ScSbSeTe2, neutral tellurium-on-antimony antisite defect (TeSb) in a sheet, supercell of 35 atoms by GGA-PBEsol (remark: doubtful) => EA 4.63 eV
(010) monoclinic ordered In0.5Ga0.5P0.5As0.5 surface [Cm, No. 8], film thickness 6.2 Å by PBE+D3 => EA 4.36 eV
In3GaS4, sheet by PBE+D3(BJ) (remark: doubtful) => EA 4.76 eV
Ag2GeS3 [Cmc21], (010) surface, 3.5 Å film by GGA-PBE => EA 3.88 eV
rhombohedral Sb [R-3m], (0001) surface, 3.7 Å film by GGA-PBEsol => EA 4.23 eV
trigonal SnO2 (tin dioxide) [P3221, No. 154], (0001) face, film thickness 10.6 Å by WC => EA 5.79 eV [lab value: SnO2 (P42/mnm): electron affinity 4.8 eV]
MgSn2Br6 [P-31m], (10-10) surface, 12.2 Å film by DFT-LDA => EA 4.14 eV
(11-20) trigonal Si3CGe2 surface [P3m1, No. 156], film thickness 3.6 Å by DFT-LDA => EA 4.49 eV
SnPtSSe3 [C2/m], sheet, 1 layer by HSE06@PBE (remark: doubtful) => EA 4.40 eV
zinc-blende GaAs [F-43m], (110) surface, 6.1 Å film by GGA-PBE => EA 4.66 eV [lab value: electron affinity 4.07 eV (single crystal, (110) face, photoelectric threshold minus gap)]
(110) cubic CoMoSi surface [F-43m, No. 216], film thickness 7.8 Å by GGA-PBEsol => EA 4.83 eV
MgGeN2 [R3m], (11-20) surface, 8.0 Å film by HSE06@PBE => EA 3.95 eV
wurtzite AlAs [P63mc], (10-10) surface, 10.5 Å film by HSE06@PBE => EA 3.46 eV [lab value: AlAs (F-43m): electron affinity 3.5 eV (approximate value)]
rhombohedral TiZnSb2 [R3m, No. 160], two-dimensional structure, 2 ML by optB88-vdW (remark: doubtful) => EA 4.46 eV
AgPAsI [Pmm2], (110) surface, 5.5 Å film by PBE+D3(BJ) => EA 4.38 eV
alpha-cristobalite SiO2 [P43212], (100) surface, 10.2 Å film by HSE06@PBE => EA 4.39 eV [lab value: SiO2 (amorphous): electron affinity 0.9 eV (298 K)]